N2H4 on Ir(111) in the presence of preadsorbed acac (3.1 ligands/nm²), 1.61 nm² cell, acac: acetylacetonate | RPBE//rev-vdW-DF2 (remark: the same calculation in rev-vdW-DF2 missed its lab check on clean surfaces; the layer rearranges into a higher form than its reference, and a lower one may exist; the layer has a lower arrangement that the search missed; the search may have missed a lower arrangement of the layer; the clean surface's cell may differ in width) | change in adsorption energy from the clean surface (positive if weaker) 0.78 eV
β-SiC, Ag at the C position, charge +3 | PBEsol (remark: from a small supercell, whose images affect the defect strongly) | distance from Ag to Si (the 4 nearest Si) 2.31 Å | stretching force constant between Ag and Si (the 4 nearest Si) 10.2 eV/Å²
rutile (TiO2), Ga at the Ti position, charge +1, spin 1, about Cs symmetry, nucleus: Ti with 6 O at 1.83 to 2.13 Å, 2.12 Å from the atom with the most spin | HSE06 | net p spin on the atom (in its PAW sphere) -0.006 electrons | net d spin on the atom (in its PAW sphere) -0.033 electrons
zinc-blende AlN co-doped with 8.33% Be on the cation sublattice and 8.33% O on the anion sublattice, stress-free, one quasi-random Al44Be4N44O4 cell | LDA (remark: not checked against measurements) | energy relative to the wurtzite phase 40.2 meV per formula unit
NH2* on Mo(111) | RPBE//rev-vdW-DF2 (remark: the same calculation in rev-vdW-DF2 missed its lab check) | formation energy (against NH3(g) and H2(g)) -0.76 eV
wurtzite AlN with Sc on 41.7% of the cation sites, (0001) film at +3% biaxial strain, one quasi-random Al28Sc20N48 cell | PBEsol (remark: the same calculation in HSE06 missed its lab check) | theoretical band gap (counting any defect levels) 1.6 eV
wurtzite GaN, Hg at the Ga position, charge -1, no free-carrier scattering, 1e20 defects/cm³ | HSE06 (partly with r²SCAN force constants) + T-matrix and Boltzmann transport (remark: the same calculation in r2SCAN missed its lab check on dopants that give free carriers; the defect's scattering is probably a little low; from a small supercell, whose images affect the defect strongly) | lattice thermal conductivity at 300 K (perpendicular to c) 94.9 W/(m K) | lattice thermal conductivity at 300 K (along c) 91.8 W/(m K)
decomposition of adsorbed SiCl2N(C(CH3)(NCH3))(CH3) to adsorbed N,N'-dimethylacetamidinate and adsorbed SiCl2 over the Ru/Si-terminated (110) surface of RuSi in the CsCl structure, Me-amd: N,N'-dimethylacetamidinate | harmonic transition-state theory on RPBE//rev-vdW-DF2 (remark: a lower minimum than the products' lies just after the saddle) | log10 of the backward rate constant in s⁻¹ (300 °C, per site at unit coverages) 8.3